Computed values

When a 5-atom Cu cluster on bare RuO2(110) (unreacted with the surface) is calculated with RPBE (remark: the same calculation in r2SCAN+rVV10 missed its lab check; the slab's magnetism may be an artefact; the flat form may be barely stable, or a saddle), the energy of the heaped or upright form less the flat-lying form is -0.93 eV.
We ran HSE06 on r²SCAN geometries on a hydroxyl's O at interstitial H (charge +1) in amorphous In-Ga-O with In:Ga = 2:1 (remark: such values missed their lab check; a learned potential made the glass; some sites include a lasting rearrangement of the glass) and found that its average magnitude of C_Q = e²qQ/h for ¹⁷O across 8 sites is 5.06 MHz, its lowest absolute value of C_Q(¹⁷O) across 8 sites is 3.35 MHz, its greatest magnitude of C_Q = e²qQ/h for ¹⁷O among 8 sites is 7.46 MHz, its variability (1 SD) in the magnitude of the ¹⁷O QCC (C_Q) across 8 sites is 1.22 MHz, its size of the quadrupole coupling C_Q of ¹⁷O (mean over the 3 sites where it's bonded to 3 In) is 4.50 MHz and its absolute value of C_Q(¹⁷O), averaged over the 3 sites with 1 In + 2 Ga coordination is 4.76 MHz.